| formula | space group | case | theory | result |
|---|---|---|---|---|
| InB5P2Sb4 | P3m1 | - | WC | density of states within about 0.4 eV of the Fermi energy 0.078 states/eV per atom |
| ordered Hf0.2Ti0.8Se2 | P-3m1 | biaxially strained by -1.2% in the (0001) plane | SCAN | density of states within about 0.4 eV of the Fermi energy 0.238 states/eV per atom |
| In | C2/m | - | GGA-PBE | density of states within about 0.4 eV of the Fermi energy 0.461 states/eV per atom |
| ScMn2AlC | P4/mmm | ferromagnetic configuration | GGA-PBEsol | density of states within about 0.4 eV of the Fermi energy 0.741 states/eV per atom; spin polarization near the Fermi level -13.19 %; Voigt–Reuss–Hill shear modulus 87.27 GPa; Hill-averaged Young's modulus 222.3 GPa; C11 330.7 GPa; C12 172.3 GPa |
| Fe2SnGe | P-6m2 | - | GGA-PBE | density of states within about 0.4 eV of the Fermi energy 0.791 states/eV per atom; spin polarization near the Fermi level -38.69 %; largest on-site spin moment 1.586 μB |
| LiFe6P4 | P-6m2 | - | GGA-PBE | density of states within about 0.4 eV of the Fermi energy 0.897 states/eV per atom; spin polarization near the Fermi level -41.58 %; largest on-site spin moment 1.494 μB |
| Y2CoGa8 | P4/mmm | - | GGA-PBE | density of states within about 0.4 eV of the Fermi energy 0.329 states/eV per atom |
| TiVO4 | I-4m2 | Imm2 before geometry optimization | DFT-LDA | density of states within about 0.4 eV of the Fermi energy 0.469 states/eV per atom; spin polarization near the Fermi level 65.49 %; largest on-site spin moment 0.752 μB; ΔE relative to P21/c 21.58 meV atom⁻¹ |